First-principles data

formula & symmetry & system & theory & valence band maximum below the vacuum level [eV] & experimental value \\
\hline
(001)-oriented orthorhombic BiF$_2$Cl surface & Cmcm & 7.2-Å-thick slab & HSEsol & 8.9 & - \\
EuZnSbF & - & (100) film, thickness ~8 Å, As replacing the outermost Sb atoms & HSE06 hybrid DFT & 3.2 & - \\
BiVO4 & C2 & (100) surface, 12.6 Å film & BLYP+U & 7.5 & - \\
(11$\bar{2}$0)-oriented hexagonal Sc$_2$CS surface & P6$_3$/mmc & 8.5-Å-thick slab & DFT (PBEsol) & 4.0 & - \\
Na2CrO4 & I-42m & (100) surface, 11.0 Å film & r²SCAN+rVV10 & 6.8 & - \\
(11$\bar{2}$0)-oriented trigonal BeZn$_2$SeTe$_2$ surface & P3m1 & 6.1-Å-thick slab & DFT (PBEsol) & 5.5 & - \\
Rb2LiCrBr6 & P-3m1 & (10-10) surface, 18.9 Å film & r²SCAN+rVV10 & 5.9 & - \\
(110)-oriented wurtzite-derived Mg$_2$SbN$_3$ surface & Cmc2$_1$ & 5.1-Å-thick slab & PBEsol+D3(BJ) & 5.0 & - \\
SiGe & P4122 & (001) surface, 6.9 Å film, hydrogen-capped & DFT-LDA & 5.2 & - \\
(010)-oriented orthorhombic zinc telluride surface & Pmmn & 19.8-Å-thick slab & HSE06 hybrid DFT & 5.6 & ZnTe (phase not stated): ionisation energy = 5.76 eV (photothreshold) \\
(100)-oriented orthorhombic MgCd$_2$S$_2$Se surface & Imm2 & 10.4-Å-thick slab & r2SCAN meta-GGA & 6.3 & - \\
(11$\bar{2}$0)-oriented rhombohedral ordered Cs$_{0.2}$Rb$_{0.8}$I surface & R$\bar{3}$m & 7.8-Å-thick slab & r2SCAN meta-GGA & 5.3 & - \\
RhNbO4 & P2/c & (010) surface, 17.1 Å film & r²SCAN+D3(BJ) & 6.7 & - \\
Rb3AuI2 & I4/mmm & (100) surface, 10.2 Å film & SOGGA & 4.8 & - \\
(110)-oriented tetragonal Ba$_2$Se$_3$ surface & I4$_1$md & 6.4-Å-thick slab & r2SCAN meta-GGA & 4.2 & - \\
(100)-oriented orthorhombic ordered Sn$_{0.5}$Si$_2$Ge$_{1.5}$C surface & Imm2 & 3.5-Å-thick slab & DFT (PBEsol) & 5.1 & - \\